Simulation summary

Within hybrid DFT (HSE06), stannite Cu2HgGeTe4 in I-42m is found to have a calculated smallest direct gap of 0.433 eV and a hole mass (harmonic mean over directions) of 0.115 m_e. Within DFT (PBEsol), CaMgLaGa in F-43m is found to have a phonon-limited resistivity at 300 K of 34.3 μΩ cm. Within HSE06+D3(BJ), NaTaOCl4 in C2 (ε_biax = -0.8% in the (100) plane) is found to have a calculated smallest direct gap of 4.083 eV, an energy relative to the unstrained cell of 1.012 meV/atom and a mean in-plane stress, positive in tension of -0.616 GPa. Within DFT (r2SCAN), Ga2AlP2As in P3m1 is found to have a hole mass (harmonic mean over directions) of 0.247 m_e. In5AlP4As2 in P3m1 was studied in DFT (PBEsol), where its lowest optical phonon at the zone centre (negative if imaginary) equals 31.32 cm⁻¹. Within r²SCANh, Sr2MoWO8 in I-4 is found to have a calculated band gap of 5.17 eV. Within DFT-LDA, TaTi2AlB in P4/mmm is found to have a density of states within about 0.2 eV of the Fermi level of 0.581 states/eV per atom, a shear modulus (Hill average) of 93.80 GPa, a Young's modulus (Hill average) of 235.9 GPa, an elastic constant C11 of 332.9 GPa, an elastic constant C12 of 54.70 GPa and an elastic constant C13 of 76.22 GPa. V2In in I4/mmm (+3% uniaxial strain along [001], other dimensions held) was studied in TM, where its density of states within about 0.2 eV of the Fermi level equals 0.739 states/eV per atom and its mean Fermi velocity equals 3.378 10⁵ m/s. Sn3S2Se4 in P-3m1 (+4.5% (0001) biaxial strain, out-of-plane dimension fixed) was studied in PET-OMAD-S+D3(BJ) (machine-learned potential) (remark: doubtful: it relaxed to a cell whose proportions differ from the given one's by over 8%), where its lowest optical phonon at the zone centre (negative if imaginary) equals 27.29 cm⁻¹. ordered PbSe0.8Te0.2 in C2/m was studied in DFT (PBEsol) (remark: doubtful: the gap is so narrow that the bands may be inverted), where its mean electron mass equals 0.11 m_e. Within r²SCANh, InNbO4 (indium orthoniobate) in F-43m is found to have a calculated smallest direct gap of 5.880 eV. ordered ZrS1.5Se0.5 in Pm was studied in r²SCAN+rVV10, where its volume equals 23.6 Å³/atom.